Computed values

formula & system & functional & remark & infrared intensity (per cell, summed over both in-plane directions) [km/mol] \\
\hline
α-cristobalite SiO2(101) with 4.9 single silanols per nm² & band of the symmetric C-H stretch of CH3 bonded to N (6 modes per cell) at the reacting site before the step O-Mo(NMe2)3* → O-MoH(NMe2)2* + MeN=CH2 (earlier: Mo(NMe2)4 binds at O-H and loses NMe2 as HNMe2), 1.6 nm² cell & DFT-PBEsol & not checked against measurements; rough, from few k-points & 370 \\